According to rev-vdW-DF2, an ordered monolayer of the sulfonic acid C6H6O3S (R-SO3H → RSO3* + H*, R = phenyl, H* on a surface anion) on bare wurtzite ZnO(10-10) (remark: this kind of calculation missed its lab check) has a packing density with the lowest energy per molecule among 2.39, 2.98 and 3.98 of 2.39 molecules/nm². At the BEEF-vdW on rev-vdW-DF2 geometries level, an ordered monolayer of the alkyne C14H26 (C-H* + R-C≡CH → C-CH=CHR*, R = dodecyl) on diamond(111):H at full coverage (one H per topmost C atom) (remark: this kind of calculation missed its lab check) shows a packing density with the lowest energy per molecule among 3.65, 4.56 and 5.21 of 3.65 molecules/nm². At the rev-vdW-DF2 level, an ordered monolayer of the thiol C11H25NS (R-SH → RS* + ½ H2, R = 11-aminoundecyl) on clean Ag(111) (remark: this kind of calculation missed its lab check; without the metal adatoms that real thiolates bind) shows a packing density with the lowest energy per molecule among 3.97, 4.63 and 5.56 of 4.63 molecules/nm². According to r²SCAN+rVV10 on rev-vdW-DF2 geometries, an ordered monolayer of the amine C12H27N (R-NH2 → RNH2*, R = dodecyl) on clean Rh(111) (remark: this kind of calculation missed its lab check) has a packing density with the lowest energy per molecule among 4.02, 4.6 and 5.36 of 4.02 molecules/nm². According to rev-vdW-DF2, an ordered monolayer of C6H6O (R-OH → RO* + H*, R = phenyl, H* on a surface anion) on clean GaN(10$\bar{1}$0) (remark: this kind of calculation missed its lab check) has a packing density with the lowest energy per molecule among 2.43, 3.04 and 4.06 of 3.04 molecules/nm². According to rev-vdW-DF2, an ordered monolayer of the sulfonic acid C6H6O3S (R-SO3H → RSO3* + ½ H2, R = phenyl) on clean Mo(110) (remark: this kind of calculation missed its lab check) has a packing density with the lowest energy per molecule among 3.58, 4.09 and 4.77 of 4.77 molecules/nm². At the optB88-vdW on rev-vdW-DF2 geometries level, an ordered monolayer of the phosphonic acid C8H19O3P (R-PO(OH)2 → RPO3H* + H*, R = octyl, H* on a surface anion) on bare (010) facet of the β polymorph of Ga$_2$O$_3$ (remark: this kind of calculation missed its lab check; at one density or more, protons moved, so the layer isn't quite the equation's product; at one density or more, includes a rearrangement of the surface) shows a packing density with the lowest energy per molecule among 1.46, 2.91 and 4.37 of 1.46 molecules/nm². According to rev-vdW-DF2, an ordered monolayer of the thiol C12H26S (R-SH → RS* + ½ H2, R = dodecyl) on bare Cu(110) (remark: this kind of calculation missed its lab check; without the metal adatoms that real thiolates bind) has a packing density with the lowest energy per molecule among 3.72, 4.46 and 5.58 of 5.58 molecules/nm². According to optB88-vdW on rev-vdW-DF2 geometries, an ordered monolayer of the carboxylic acid C12H25NO2 (R-COOH → RCOO* + H*, R = 11-aminoundecyl, H* on a surface anion) on clean Cu$_2$O(111) (remark: this kind of calculation missed its lab check; a non-stoichiometric surface may be more stable; at one density or more, not every molecule is bonded to the surface; at one density or more, protons moved, so the layer isn't quite the equation's product; at one density or more, includes a rearrangement of the surface) has an energetically most favourable coverage on a per-molecule basis, of 3.23 and 4.84 of 3.23 molecules/nm². According to rev-vdW-DF2, an ordered monolayer of the amine C4H11N (R-NH2 → RNH2*, R = butyl) on clean Ta(110) (remark: this kind of calculation missed its lab check) has a packing density with the lowest energy per molecule among 3.72, 4.35 and 5.21 of 3.72 molecules/nm². At the r²SCAN+rVV10 on rev-vdW-DF2 geometries level, an ordered monolayer of the phosphonic acid C7H9O3P (R-PO(OH)2 → RPO3H* + H*, R = benzyl, H* on a surface anion) on bare anatase TiO2(101) (remark: this kind of calculation missed its lab check; at one density or more, protons moved, so the layer isn't quite the equation's product) shows a packing density with the lowest energy per molecule among 2.58, 3.45 and 5.17 of 2.58 molecules/nm². According to BEEF-vdW on rev-vdW-DF2 geometries, an ordered monolayer of the phosphonic acid C11H23O3P (R-PO(OH)2 → RPO3H* + ½ H2, R = undec-10-enyl) on clean TiN(100) (remark: this kind of calculation missed its lab check) has a packing density with the lowest energy per molecule among 3.2, 3.74 and 4.48 of 3.74 molecules/nm². According to r²SCAN+rVV10 on rev-vdW-DF2 geometries, an ordered monolayer of the phosphonic acid C6H6F9O3P (R-PO(OH)2 → RPO3H* + ½ H2, R = 1H,1H,2H,2H-perfluorohexyl) on clean Co(0001) (remark: this kind of calculation missed its lab check) has a packing density with the lowest energy per molecule among 2.72, 3.17 and 3.81 of 3.81 molecules/nm². According to r²SCAN+rVV10 on rev-vdW-DF2 geometries, an ordered monolayer of C6H6O (R-OH → RO* + H*, R = phenyl, H* on a surface anion) on clean MgO(100) (remark: this kind of calculation missed its lab check; at one density or more, protons moved, so the layer isn't quite the equation's product) has a packing density with the lowest energy per molecule among 3.25, 3.79 and 4.55 of 3.25 molecules/nm². According to rev-vdW-DF2, an ordered monolayer of the phosphonic acid C6H7O3P (R-PO(OH)2 → RPO3H* + ½ H2, R = phenyl) on bare Ir(111) (remark: this kind of calculation missed its lab check) has a packing density with the lowest energy per molecule among 3.93, 4.49 and 5.24 of 3.93 molecules/nm². At the BEEF-vdW on rev-vdW-DF2 geometries level, an ordered monolayer of the carboxylic acid C19H38O2 (R-COOH → RCOO* + H*, R = octadecyl, H* on a surface anion) on bare tetragonal SrTiO3(001), TiO2-ended (remark: this kind of calculation missed its lab check) shows an energetically most favourable coverage on a per-molecule basis, of 3.3 and 4.95 of 3.30 molecules/nm². According to rev-vdW-DF2, an ordered monolayer of the carboxylic acid C9H18O2 (R-COOH → RCOO* + ½ H2, R = octyl) on clean ZrN(100) (remark: this kind of calculation missed its lab check) has a packing density with the lowest energy per molecule among 3.18, 3.82 and 4.77 of 4.77 molecules/nm². At the rev-vdW-DF2 level, an ordered monolayer of the aminosilane C15H36N2Si (O-H* + R-SiMe2(NMe2) → O-SiMe2R* + HNMe2, R = 11-aminoundecyl) on (0001)-oriented α-Al$_2$O$_3$ with a hydroxylated surface (15.3 bridging OH sites/nm²) (remark: this kind of calculation missed its lab check) shows a packing density with the lowest energy per molecule among 2.04, 2.56 and 3.41 of 2.04 molecules/nm². At the rev-vdW-DF2 level, an ordered monolayer of the thiol C12H26S (R-SH → RS* + ½ H2, R = dodecyl) on clean Re(0001) (remark: this kind of calculation missed its lab check) shows a packing density with the lowest energy per molecule among 3.81, 4.36 and 5.08 of 3.81 molecules/nm². According to BEEF-vdW on rev-vdW-DF2 geometries, an ordered monolayer of the aminosilane C10H17NSi (O-H* + R-SiMe2(NMe2) → O-SiMe2R* + HNMe2, R = phenyl) on Si(111), with one OH on each top Si atom (remark: this kind of calculation missed its lab check; at one density or more, includes a rearrangement of the surface) has a packing density with the lowest energy per molecule among 2.23, 2.61 and 3.13 of 2.23 molecules/nm². According to BEEF-vdW on rev-vdW-DF2 geometries, an ordered monolayer of the thiol C6H6S (R-SH → RS* + ½ H2, R = phenyl) on clean NiAl(110) (remark: this kind of calculation missed its lab check) has an energetically most favourable coverage on a per-molecule basis, of 3.46 and 4.33 of 3.46 molecules/nm².